- CsNaS (P4/nmm): r²SCAN energy to give off solid S 3.88 eV per S atom, mass that the first step gives off as S 17.1 %
- (0 0 1) Li3MnNb4O12 surface (P1): r²SCAN surface energy 0.92 J/m²
- Fe3Ge (Pm-3m): r²SCAN density 8.13 g/cm³, energy above competing phases -18 meV/atom, cohesive energy 4.54 eV/atom, states at Fermi level 0.35 per eV per atom
- Ag3BiTe4 (I-42m): r2SCAN+rVV10 density 6.51 g/cm³, energy above competing phases 135 meV/atom, cohesive energy 2.75 eV/atom, states at Fermi level 0.46 per eV per atom
- (1 0 0) CdAl4Sb4S surface (I-4): r2SCAN+rVV10 surface energy 0.69 J/m²
- zircon-type ScVO4 (I41/amd): r²SCAN shear modulus 47 GPa, Young's modulus 129 GPa
- SrCaYRuO6 (Pc): r²SCAN bulk modulus 150 GPa
- Sr3Fe2O5 (Immm), u: 10.1, double counting: following, kelvin: 600: PBEsol+DMFT at 600 K with U = 10.1 eV, paramagnetic paramagnet's gap by DMFT 2.0 eV, paramagnet's largest lasting local moment along one axis by DMFT 3.80 μB, largest instantaneous local moment along one axis by DMFT 3.88 μB
- Sr6Co3RuO12 (R32): r2SCAN+U net magnetic moment 0.00 μB per atom
- NaLa2RuO6 (P21/c): r²SCAN shear modulus 55 GPa, Young's modulus 143 GPa
- (2 1 3) NiRh3 surface (I4/mmm): r²SCAN work function 4.75 eV
- (1 0 0) Fe13Co3 surface (P4/mmm): r²SCAN surface energy 2.65 J/m²
- (1 1 1) Ti2NbPd surface (Fm-3m): r²SCAN work function 4.21 eV
- cubic perovskite CsCaBr3 (Pm-3m): AFQMC on cohesion (with the RPA's size correction) cohesive energy by AFQMC 3.646 eV per atom, share of the cohesive energy that comes from correlation 24 %
- (0 0 1) Ti3IrN surface (Cmcm): GGA-PBEsol surface energy 2.44 J/m²
- chalcopyrite ZnGeP2 (I-42d), (100) surface: r2SCAN+rVV10 surface energy 1.13 J/m²
- SiPN3 (Pmn21), (110) surface: r²SCAN ionization potential 7.12 eV
- murdochite-type Mg6MnO8: HSE largest atomic moment 2.64 μB, magnetisation 0.00 T, lead of parallel spins over the best other order -2 meV per magnetic atom
- (3 1 -1) HfWO4 surface (C2/m): r²SCAN surface energy 1.38 J/m²
- BaCaPb (Pnma), (100) surface: r²SCAN surface energy 0.55 J/m²
- Li4CdO3 (R-3m): AFQMC on cohesion (with the RPA's size correction) cohesive energy by AFQMC 3.77 eV per atom, share of the cohesive energy that comes from correlation 37 %
- ordered Mg0.25Zn0.75S (P-43m): r²SCAN net magnetic moment 0.00 μB per atom
- Ti2AlB2 (Cmmm): r²SCAN bulk modulus 179 GPa
- Na2CN2 (C2/m): HSE06 under pressure (with r2SCAN's cells and pressures) least direct HSE06 gap's slope with the logarithm of the volume -7.46 eV